Calculated properties

titanium tantalum carbide Ti$_{2}$Ta$_{2}$C$_{3}$ (space group C2/m) by r²SCAN+SOC => calculated band gap 0.00 eV
Hf-Pt-Pd compound HfPtPd$_{2}$ (space group Cmcm), (0 0 1) surface plane, film 9.2 angstroms in thickness by HSE06 => calculated band gap 0.00 eV
WCa$_{2}$SeO$_{8}$ (space group P2/c) by AM05 => calculated band gap 3.79 eV
ordered AgInTe$_{1.5}$Se$_{0.5}$ (space group Pc) by HSE06 => calculated band gap 1.12 eV
Ti-Pd-Zn-Al compound TiPdZnAl (space group F$\bar{4}$3m), (1 1 0) surface plane, film 4.4 angstroms in thickness by r2SCAN => calculated band gap 0.00 eV
GaV$_{2}$C MAX phase, (10$\bar{1}$0) surface plane, film 5.0 angstroms in thickness by HSE06 => calculated band gap 0.00 eV
YWC2 (space group Pnma), (110) surface, 7.2 Å film by r²SCAN+D3(BJ)-ATM => calculated band gap 0.00 eV
Au-Zn compound Au$_{5}$Zn$_{2}$ (space group C2/c), (0 0 1) surface plane, film 7.3 angstroms in thickness by HSE06 => calculated band gap 0.00 eV
ScFe4P2 (space group P42/mnm), (001) surface, 5.3 Å film by HSE06 => calculated band gap 0.00 eV
francium platinum hydride Fr$_{2}$PtH$_{2}$ (space group I4/mmm), (1 0 0) surface plane, film 4.4 angstroms in thickness by HISS => calculated band gap 1.88 eV
ordered GaTe$_{0.25}$Se$_{0.25}$S$_{0.5}$ (space group Pm) by HSE06+D3 => calculated band gap 1.90 eV
ordered Cu$_{2}$ZnSnSe$_{1.5}$S$_{0.5}$Te$_{2}$ (space group Cm) by PBEsol => calculated band gap 0.00 eV
Y-Zr-Zn compound YZr$_{2}$Zn (space group P4mm), (1 1 0) surface plane, film 7.0 angstroms in thickness by PBEsol => calculated band gap 0.00 eV
Hf2WSi2 (space group P4/mbm), (100) surface, 6.6 Å film by r²SCAN+SOC => calculated band gap 0.00 eV
wurtzite-derived Mg$_{2}$SbN$_{3}$, (1 1 0) surface plane, film 10.2 angstroms in thickness by HSE06 => calculated band gap 2.36 eV
Ti2ZrNi4Si4 (space group Immm) by PBEsol+DMFT => calculated band gap 0.00 eV
BaTiF6 (space group R-3m), (11-20) surface, 11.1 Å film by HISS+SOC => calculated band gap 7.64 eV
Ti-Ta-W-Mo compound Ti$_{2}$TaW$_{2}$Mo$_{4}$ (space group C2/m), (0 0 1) surface plane, film 13.4 angstroms in thickness by HSE12s => calculated band gap 0.00 eV
cesium cadmium indium phosphide CsCdInP$_{2}$ (space group C2/m) by TASK => calculated band gap 1.59 eV
AlIn5Ga6O18 (space group P1) by HSE06 => calculated band gap 3.60 eV
Pt-Cu-Ag compound Pt$_{8}$CuAg$_{3}$ (space group P$\bar{4}$m2) by HSEsol+SOC => calculated band gap 0.00 eV
Sc-Pt-Ga compound Sc$_{3}$Pt$_{2}$Ga$_{3}$, film with its surfaces parallel to the (10$\bar{1}$0) planes, ≈12-Å-thick layer with the outermost Pt substituted by Ni, indices in the ordered crystal's lattice basis by HSE06 => calculated band gap 0.00 eV
ordered Hf$_{0.5}$Ti$_{0.5}$S$_{0.5}$SeTe$_{0.5}$ (space group Pm) by MN15-L => calculated band gap 0.00 eV
silver selenide (space group Pnma), (1 0 0) surface plane, film 10.5 angstroms in thickness by TM (remark: doubtful: the cells may differ in a second way, such as a distortion that only some of them made, so their differences needn't come from the stated change) => calculated band gap 0.60 eV; vs expt.: bulk Ag2Se (β, orthorhombic, P212121): band gap 0.15 eV (bulk)